When crystalline HfTiN2 on amorphous HfO2 with 4.5 O/nm² between them is calculated with r²SCAN (remark: a learned potential made the glass), the separated-electrode WF is 5.732 eV.
We ran r2SCAN+rVV10 on KHgF₃(110) covered by t-HfO₂(100) and found that its interface separation energy is 1.93 J/m2, its minimum interfacial distance is 2.00 Å and its interface dipole barrier is -0.61 eV.
We ran a dielectric-dependent hybrid with spin–orbit coupling on the BaZr₀.₅Sn₀.₅O₃/SrZrO₃ heterojunction, pseudomorphic on BaZr₀.₅Sn₀.₅O₃(001) and found that its VBO (BaZr₀.₅Sn₀.₅O₃ − SrZrO₃) is 0.023 eV, its computed bandgap of BaZr₀.₅Sn₀.₅O₃ is 6.434 eV and its computed bandgap of SrZrO₃ is 5.868 eV.
We ran r2SCAN+rVV10 on cubic C(110) covered by rhombohedral InSe(0001) and found that its minimum interfacial distance is 3.16 Å.
We ran r2SCAN+rVV10 on P-4m2 Si3Ge(112) [diamond structure (110)] on F-43m CuBr(110) (remark: this method missed its lab check) and found that its VBO (Si₃Ge − CuBr) is -0.15 eV and its CBO (Si₃Ge − CuBr) is -0.56 eV.
We ran r2SCAN+rVV10 on PtAl(110) covered by PaAs(100) and found that its interface separation energy is 2.71 J/m2, its minimum interfacial distance is 2.40 Å and its contact potential is -1.55 eV.
We ran r²SCAN on GaP on Si(001) with Tl incorporated on Si sites at the interface (0.84×10¹⁴ per cm²) and found that its dopant segregation energy (interface minus Si bulk) is -0.70 eV.
We ran r2SCAN+rVV10 on Fd-3m HfMo2(111) on P63mc BeO(0001)A (remark: this method failed a lab check: work of separation) and found that its interface separation energy is 3.10 J/m2.
When the β-AlGaO₃/β-Al₀.₇₅Ga₁.₂₅O₃ heterojunction, pseudomorphic on β-AlGaO₃(001) is calculated with a dielectric-dependent hybrid with spin–orbit coupling (remark: this method failed a lab check: barrier for holes), the VBO (β-AlGaO₃ − β-Al₀.₇₅Ga₁.₂₅O₃) is -0.074 eV.
We ran r2SCAN+rVV10 on CaPtO₃(010) covered by rhombohedral MoS₂(0001) and found that its interface separation energy is 0.71 J/m2, its minimum interfacial distance is 2.82 Å and its interface dipole barrier is 2.83 eV.
When the CdSnAs₂(110)/GaSb(110) heterojunction is calculated with HSE (remark: not checked against measurements), the VBO (CdSnAs₂ − GaSb) is -0.53 eV and the CBO (CdSnAs₂ − GaSb) is -0.99 eV.
When Al3Sc(111) on TiSi(001) (FeB structure) is calculated with r2SCAN+rVV10, the work of interfacial separation per unit area is 2.39 J/m2, the metal–substrate work of adhesion W_a (not exceeding 2σ_metal) is 2.39 J/m2, the contact angle (CA) is 53 ° and the equilibrium interfacial distance d_0 is 1.92 Å.
We ran r²SCAN on a largely disordered MoSr electrode on HfSiO₄, with 2 O/nm² at the interface (remark: a learned potential made the glass) and found that its separated-electrode WF is 2.658 eV and its work of separation W_sep without relaxation is 2.517 J/m2.
When cubic ZrO₂(110) covered by SrBi₂O₄(100) is calculated with r2SCAN+rVV10, the interface separation energy is 0.91 J/m2, the minimum interfacial distance is 2.21 Å and the interface dipole barrier is -0.95 eV.
When RuO₂(101) covered by BeO(101̄0) is calculated with r2SCAN+rVV10 (remark: this method missed its lab check), the film-normal component of the film material's bulk static dielectric tensor is 6.71 and the bulk ε_∞,zz of the film material (z along the film normal) is 2.95.
When Ta(100) covered by TiAlN₂(001) [rock salt (100)] is calculated with r2SCAN+rVV10, the interface separation energy is 3.19 J/m2, the minimum interfacial distance is 2.33 Å and the contact potential is -2.27 eV.
When CoSi₂(111)/Gd₃BiO₃(001) is calculated with r2SCAN+rVV10 with HSE06 band edges (remark: this method failed a lab check: a barrier's change between two metals on one substrate; 4f levels left out), the Φ_Bn is 1.02 eV and the Φ_Bp is -0.40 eV.
We ran r²SCAN on AlGaAs₂(001) with a V₃Si overlayer and found that its interfacial energy per unit area (γ_int) is 0.63 J/m2.
We ran r2SCAN+rVV10 on CaCO₃(0001) covered by tetragonal GeO₂(101) and found that its interface separation energy is 1.45 J/m2, its minimum interfacial distance is 1.93 Å and its interface dipole barrier is 1.02 eV.
When O-terminated diamond(001) with a Ti overlayer is calculated with r²SCAN, the interfacial energy per unit area (γ_int) is -6.46 J/m2.
When Mo₂N(001) covered by Al(100) is calculated with r2SCAN+rVV10, the interface separation energy is 2.82 J/m2, the minimum interfacial distance is 2.14 Å and the contact potential is 0.63 eV.
We ran r2SCAN+rVV10 on Cu(111) deposited on Ti₂N(110) and found that its work of interfacial separation per unit area is 3.03 J/m2, its metal–substrate work of adhesion W_a (not exceeding 2σ_metal) is 3.03 J/m2, its contact angle (CA) is 51 ° and its equilibrium interfacial distance d_0 is 1.68 Å.
When Cu(100) covered by HfO₂(010) [Pbca] is calculated with r2SCAN+rVV10 (remark: an idealized interface; this method failed its lab check), the relaxed-ion inverse interface capacitance is -0.7 m²/F and the relaxed-ion EOT penalty is -0.2 Å.
When the Ni(111)/monolayer α-In₂Se₃ (octahedral In down) contact is calculated with r2SCAN+rVV10 with HSE06 band edges (remark: the sheet didn't stay whole; this method failed a lab check: a barrier's change between two contacts, against spectra), the Φ_Bn is -0.292 eV and the Φ_Bp is 1.829 eV.
When the InGaAs₂(100) [zincblende (110)]/AlInP₂(112) [zincblende (110)] heterojunction, lattice match 4 is calculated with r2SCAN+rVV10 (remark: not checked against measurements), the VBO (InGaAs₂ − AlInP₂) is 0.72 eV and the CBO (InGaAs₂ − AlInP₂) is -0.84 eV.
When amorphous Ta0.6La0.4O2.1 on Si is calculated with r2SCAN with hybrid band edges (remark: a learned potential made the glass; this method failed its lab check), the conduction band offset (CBO, barrier for electrons) is 1.12 eV and the valence band offset (VBO, barrier for holes) is 3.628 eV.
We ran r2SCAN+rVV10 on Al(001) on B-ended ZrB2(0001) (aluminium diboride structure) and found that its work of interfacial separation per unit area is 3.81 J/m2, its metal–substrate work of adhesion W_a (not exceeding 2σ_metal) is 2.39 J/m2, its contact angle (CA) is 0 ° and its equilibrium interfacial distance d_0 is 1.78 Å.
When Pb(111) deposited on YTaO₄(010) is calculated with r2SCAN+rVV10 (remark: this method failed a lab check: a work of adhesion's change between two substrates), the work of interfacial separation per unit area is 0.37 J/m2, the metal–substrate work of adhesion W_a (not exceeding 2σ_metal) is 0.37 J/m2 and the contact angle (CA) is 102 °.
We ran r²SCAN on Ge(111) with a RhSi overlayer and found that its interfacial energy per unit area (γ_int) is 0.91 J/m2.
We ran HSE on Cl as an interstitial at the interface of ScSi(010) on Si(001) (1.69×10¹⁴ per cm²) (remark: another sort of site lies lower; a lone dopant may differ; an idealized interface; the same calculation in r2SCAN failed its lab check) and found that its interstitial site energy in the bulk-like region of Si, referenced to the main interfacial site is 1.79 eV, its energy of an interstitial at the interface relative to the main interface site is 0.00 eV and its energy of an interstitial in ScSi away from the interface, relative to the main interface site is 0.09 eV.
When Sr(001) deposited on Mo-terminated Mo₃Si(001) is calculated with r2SCAN+rVV10, the work of interfacial separation per unit area is 1.69 J/m2, the metal–substrate work of adhesion W_a (not exceeding 2σ_metal) is 0.84 J/m2, the contact angle (CA) is 0 ° and the equilibrium interfacial distance d_0 is 2.05 Å.
We ran a dielectric-dependent hybrid with spin–orbit coupling on BiGa0.75Sc0.25O3/SrTiO3 on BiGa0.75Sc0.25O3(001) (remark: this method failed a lab check: barrier for electrons) and found that its CBO (SrTiO₃ − BiGa₀.₇₅Sc₀.₂₅O₃) is -0.505 eV.